Compound & Space group & System & Method & Remark & Surface energy [J/m²] & experimental value \\
\hline
Al2NP & P3m1 & (11-20) surface, 8.6 Å film & rSCAN & doubtful: it includes the strain energy of another functional's geometry & 0.38 & - \\
tetragonal niobium phosphide NbP(110) surface & I41md, #109 & 7.0 Å thick & DFT-PBE & doubtful: it includes the strain energy of another functional's geometry & 2.19 & - \\
YbTe & Fm-3m & (001) surface, 9.3 Å film & r²SCAN+D4 & doubtful: it includes the strain energy of another functional's geometry & 0.50 & - \\
monoclinic Ti2GeSi3(100) surface & C2, #5 & 4.2 Å thick & DFT (LDA) & doubtful: it includes the strain energy of another functional's geometry & 1.81 & - \\
rock-salt ZrC & Fm-3m & (001) surface, 7.1 Å film & DFT-r2SCAN & doubtful: it includes the strain energy of another functional's geometry & 1.74 & ZrC (Fm-3m): mean surface energy 0.9 J/m² \\
Zr2Rh & I4/mcm & (101) surface, 10.5 Å film & PET-MAD-S 1.6 (machine-learned potential) & - & 1.86 & - \\
6H-ZnS(10-10) surface & - & 4.4 Å thick & DFT (LDA) & doubtful: it includes the strain energy of another functional's geometry & 1.07 & - \\
hexagonal intermetallic Cu3Sn(0001) surface & P63/mmc, #194 & 8.6 Å thick & DFT-PBEsol & doubtful: it includes the strain energy of another functional's geometry & 1.18 & - \\
cuprite (Cu2O) & - & (111) surface, 9.9 Å thick & rigid-ion Morse (force field) & - & 0.72 & - \\
orthorhombic vanadium boride V3B4(100) surface & Immm, #71 & 7.4 Å thick & DFT-r2SCAN & doubtful: it includes the strain energy of another functional's geometry & 3.87 & - \\
alpha-Zr(11-20) surface & P63/mmc, #194 & 9.6 Å thick & BLYP & doubtful: it includes the strain energy of another functional's geometry & 1.27 & Zr (α (hcp), P63/mmc): mean surface energy 1.9 J/m² \\
SnGeO4 & P-421m & (100) surface, 6.9 Å film & RPBE & doubtful: it includes the strain energy of another functional's geometry & 0.61 & - \\
monoclinic intermetallic MgPb(001) surface & C2/m, #12 & 5.4 Å thick & PET-OMat-S (machine-learned potential) & - & 0.34 & - \\
monoclinic zirconium titanium oxide ZrTiO4(001) surface & P2/c, #13 & 10.3 Å thick & rigid-ion Morse (force field) & - & 1.44 & - \\
γ-MoC & P-6m2 & (11-20) surface, 5.8 Å film & DFT-PBEsol & doubtful: it includes the strain energy of another functional's geometry & 3.79 & - \\
epsilon-In2S3(10-11) surface & - & 5.5 Å thick & PET-MAD-S 1.6 (machine-learned potential) & - & 0.40 & - \\